First-principles data

r2SCAN run on Cu3MoO5(SO4) (Pnma) finished: nearest neighbours (S–O) = 1.47 Å, nearest neighbours (Mo–O) = 1.74 Å, nearest neighbours (Cu–O) = 1.90 Å
r2SCAN run on La5Pb3P (P63/mcm) finished: nearest neighbours (La–P) = 2.93 Å, nearest neighbours (La–Pb) = 3.38 Å
r2SCAN run on Mg3Pd12Bi (P4/mmm) finished: nearest neighbours (Mg–Pd) = 2.76 Å, nearest neighbours (Pd–Pd) = 2.76 Å, nearest neighbours (Pd–Bi) = 2.83 Å
r2SCAN+U run on NiAlF5 (Immm) finished: nearest neighbours (Al–F) = 1.75 Å, nearest neighbours (Ni–F) = 1.92 Å
r2SCAN run on CuSeO4 (C2/c) finished: nearest neighbours (Se–O) = 1.65 Å, nearest neighbours (Cu–O) = 1.93 Å
r2SCAN+U+rVV10 run on CuVCl4 (P2/m) finished: nearest neighbours (Cu–Cl) = 2.38 Å, nearest neighbours (V–Cl) = 2.43 Å
r2SCAN run on MgNiAl3 (Pnma) finished: nearest neighbours (Ni–Al) = 2.37 Å, nearest neighbours (Mg–Ni) = 2.75 Å
r2SCAN run on MnFeAs (Pnma) finished: nearest neighbours (Fe–As) = 2.42 Å, nearest neighbours (Mn–As) = 2.56 Å